Calculated properties

Crystal  Symmetry  Case  Method  Remark  Result
Si(111), with one H on each top Si atom, then modified (added HCl: 3.5 per nm²)  -  recoil ejection of H from the surface, kick along the outward normal to the H atom, which has 1 H-Si bond to the surface and lies 0.20 Å below the highest atom, 1.15 nm² cell at 0 K  DFT-r2SCAN  on a coarse k-mesh that may miss the band edges  calculated band-gap energy of the slab before the impulse is applied 1.58 eV
SiC (silicon carbide)  P6_3mc, #186  (0001) surface, wurtzite structure, 20.2 Å slab, relaxed in the 1×1 cell, cut between atomic planes 1.90 Å apart, with Si outermost on one side and C on the other  DFT-r2SCAN  may depend on the slab's thickness; on a k-mesh that may miss the band edges  calculated slab band gap including surface states 0.00 eV
initially bare β-Si3N4(10-10), then modified (added HF: 0.8 per nm²)  -  recoil ejection of SiF from the surface, kick along the outward normal to the group SiF as a whole, which has 3 Si-N bonds to the surface and whose Si lies 1.58 Å below the highest atom, 1.32 nm² cell at 0 K  DFT-r2SCAN  on a coarse k-mesh that may miss the band edges  calculated band-gap energy of the slab before the impulse is applied 2.11 eV
rearranged form of fluorinated wurtzite ZnO(10-10), with F  -  recoil ejection of ZnF from the surface, kick along the outward normal to the group ZnF as a whole with ligands that it shared with its neighbours, which has 3 Zn-F, 1 Zn-O and 1 F-Zn bonds to the surface and whose Zn lies 1.34 Å below the highest atom, 1.34 nm² cell at 0 K  DFT-r2SCAN  on a coarse k-mesh that may miss the band edges  calculated band-gap energy of the slab before the impulse is applied 1.81 eV
TiO2 (titanium dioxide)  P4_2/mnm, #136  (001) surface, rutile-type structure, 17.7 Å slab, with a stepped cut in a cell of 4.60 × 9.19 Å  DFT-r2SCAN  may depend on the slab's thickness; on a k-mesh that may miss the band edges  calculated slab band gap including surface states 2.39 eV